Calculated properties

## LaP3O9 [C2221]
a search for surface states (r2SCAN) results
theoretical reach of empty surface states into the gap: 0.59 eV
theoretical reach of filled surface states into the gap: 0.54 eV
theoretical part of the gap that surface states fill: 1.13 eV

## ZnGaPS [R3m]
a search for surface states (r2SCAN) results
theoretical reach of empty surface states into the gap: 0.19 eV
theoretical reach of filled surface states into the gap: 0.00 eV
theoretical part of the gap that surface states fill: 0.19 eV

## HgAg2GeTe3S [Cm]
a search for surface states (r2SCAN) results
remark: a narrow gap among heavy atoms, without spin-orbit coupling
theoretical reach of empty surface states into the gap: 0.00 eV
theoretical reach of filled surface states into the gap: 0.00 eV
theoretical part of the gap that surface states fill: 0.00 eV

## PtAsP [P213]
a search for surface states (r2SCAN) results
theoretical reach of empty surface states into the gap: 0.38 eV
theoretical reach of filled surface states into the gap: 0.30 eV
theoretical part of the gap that surface states fill: 0.68 eV

## ordoñezite (ZnSb2O6)
a search for surface states (r2SCAN) results
remark: may differ on a face or cut of like energy
theoretical reach of empty surface states into the gap: 0.05 eV
theoretical reach of filled surface states into the gap: 0.67 eV
theoretical part of the gap that surface states fill: 0.72 eV

## CuAg2PS4 [I-4]
a search for surface states (r2SCAN) results
remark: may differ on a face or cut of like energy
theoretical reach of empty surface states into the gap: 0.00 eV
theoretical reach of filled surface states into the gap: 0.00 eV
theoretical part of the gap that surface states fill: 0.00 eV

## alpha-Cu2BaS2
a search for surface states (r2SCAN+rVV10) results
remark: may differ on a face or cut of like energy
theoretical reach of empty surface states into the gap: 0.00 eV
theoretical reach of filled surface states into the gap: 0.00 eV
theoretical part of the gap that surface states fill: 0.00 eV

## InZn2CuSe4 [I-42m]
a search for surface states (r2SCAN+rVV10) results
remark: may differ on a face or cut of like energy
theoretical reach of empty surface states into the gap: 0.00 eV
theoretical reach of filled surface states into the gap: 0.09 eV
theoretical part of the gap that surface states fill: 0.09 eV

## Dy4Te3S4 [C2/m]
a search for surface states (r2SCAN+rVV10) results
remark: 4f levels left out
theoretical reach of empty surface states into the gap: 0.00 eV
theoretical reach of filled surface states into the gap: 0.03 eV
theoretical part of the gap that surface states fill: 0.03 eV

## CdZn2Se3 [Cc]
a search for surface states (r2SCAN+rVV10) results
remark: may differ on a face or cut of like energy
theoretical reach of empty surface states into the gap: 0.00 eV
theoretical reach of filled surface states into the gap: 0.03 eV
theoretical part of the gap that surface states fill: 0.03 eV

## Ga7InAs8 [F-43m]
a search for surface states (r2SCAN) results
theoretical reach of empty surface states into the gap: 0.00 eV
theoretical reach of filled surface states into the gap: 0.00 eV
theoretical part of the gap that surface states fill: 0.00 eV

## CdSb2O6 [P-31m]
a search for surface states (r2SCAN) results
theoretical reach of empty surface states into the gap: 0.00 eV
theoretical reach of filled surface states into the gap: 0.22 eV
theoretical part of the gap that surface states fill: 0.22 eV

## HgZn2Se2S [Cmc21]
a search for surface states (r2SCAN+rVV10) results
remark: may differ on a face or cut of like energy
theoretical reach of empty surface states into the gap: 0.00 eV
theoretical reach of filled surface states into the gap: 0.00 eV
theoretical part of the gap that surface states fill: 0.00 eV

## wurtzite CdTe [P63mc]
a search for surface states (r2SCAN+rVV10) results
remark: may differ on a face or cut of like energy
theoretical reach of empty surface states into the gap: 0.00 eV
theoretical reach of filled surface states into the gap: 0.01 eV
theoretical part of the gap that surface states fill: 0.01 eV

## HgZn4S5 [I-4]
a search for surface states (r2SCAN+rVV10) results
remark: may differ on a face or cut of like energy
theoretical reach of empty surface states into the gap: 0.00 eV
theoretical reach of filled surface states into the gap: 0.02 eV
theoretical part of the gap that surface states fill: 0.02 eV

## Ag3NSeO3 [R3c]
a search for surface states (r2SCAN) results
theoretical reach of empty surface states into the gap: 0.00 eV
theoretical reach of filled surface states into the gap: 0.05 eV
theoretical part of the gap that surface states fill: 0.05 eV

## ThCaN2 [R-3m]
a search for surface states (r2SCAN) results
theoretical reach of empty surface states into the gap: 0.00 eV
theoretical reach of filled surface states into the gap: 0.14 eV
theoretical part of the gap that surface states fill: 0.14 eV

## InScN2 [Pmc21]
a search for surface states (r2SCAN) results
remark: may differ on a face or cut of like energy
theoretical reach of empty surface states into the gap: 0.24 eV
theoretical reach of filled surface states into the gap: 0.38 eV
theoretical part of the gap that surface states fill: 0.61 eV

## ZnMg2O3 [P-3m1]
a search for surface states (r2SCAN) results
theoretical reach of empty surface states into the gap: 0.47 eV
theoretical reach of filled surface states into the gap: 0.08 eV
theoretical part of the gap that surface states fill: 0.54 eV

## Mg2GeSiN4 [Pmn21]
a search for surface states (r2SCAN) results
theoretical reach of empty surface states into the gap: 0.54 eV
theoretical reach of filled surface states into the gap: 0.09 eV
theoretical part of the gap that surface states fill: 0.63 eV

## TaTlSe3 [Pnma]
a search for surface states (r2SCAN+rVV10) results
remark: may differ on a face or cut of like energy; a narrow gap among heavy atoms, without spin-orbit coupling
theoretical reach of empty surface states into the gap: 0.00 eV
theoretical reach of filled surface states into the gap: 0.00 eV
theoretical part of the gap that surface states fill: 0.00 eV

## chalcopyrite BeSiAs2 [I-42d]
a search for surface states (r2SCAN) results
remark: may differ on a face or cut of like energy
theoretical reach of empty surface states into the gap: 0.72 eV
theoretical reach of filled surface states into the gap: 0.00 eV
theoretical part of the gap that surface states fill: 0.72 eV

## ZnAl2Te4 [I-4]
a search for surface states (r2SCAN) results
remark: may differ on a face or cut of like energy
theoretical reach of empty surface states into the gap: 0.00 eV
theoretical reach of filled surface states into the gap: 0.65 eV
theoretical part of the gap that surface states fill: 0.65 eV

## spinel In2ZnO4 [Fd-3m]
a search for surface states (r2SCAN) results
theoretical reach of empty surface states into the gap: 0.00 eV
theoretical reach of filled surface states into the gap: 0.30 eV
theoretical part of the gap that surface states fill: 0.30 eV